Computed values

Crystal; Space group; Theory; Remark; ΔHf [eV/atom]; experimental value
Pt3AgAu; Cm, #8; DFT-PBEsol; -; 0.00; -
Zr2Ge; I4/mcm, #140; DFT-PBEsol; -; -0.81; -
Sc2Ru6B; Fm-3m, #225; PET-MAD-S 1.6 (machine-learned potential); -; -0.26; -
Au5Cu3Ni; Fmm2, #42; DFT-r2SCAN; doubtful: it includes the strain energy of another functional's geometry; 0.01; -
CoNi2Si3; P2_1/m, #11; DFT-r2SCAN; -; -0.41; -
LiNaPb2Br5Cl; P1, #1; DFT-HSE06; -; -1.35; -
HfSiO4; I4_1md, #109; SevenNet-l3i5 (machine-learned potential); -; -2.91; HfSiO4 (hafnon (zircon structure), I41/amd): formation enthalpy = -3.5422 eV/atom (298 K, drop solution calorimetry)
MnFe; P-3m1, #164; DFT-r2SCAN; doubtful: it includes the strain energy of another functional's geometry; 0.62; -
Cu3AgO4; Fmmm; DFT-PBEsol; -; -0.49; -
YNiZnSi2; I-4m2, #119; DFT-PBEsol; -; -0.72; -
NiSnSb; Pmn2_1, #31; r2SCAN+rVV10; -; -0.17; -
Cs2HgF4; I4/mmm, #139; WC; doubtful: it includes the strain energy of another functional's geometry; -2.40; -
CoPS; Pmn2_1, #31; SCAN+rVV10; doubtful: it includes the strain energy of another functional's geometry; -0.70; -
Cd2GeAs4; Pnma; r2SCAN+rVV10; -; -0.13; -
SrBe2N2; I4/mcm; SevenNet-0 (machine-learned potential); -; -1.11; -
CuAlSTe; Cc; DFT-HSE06; -; -0.70; -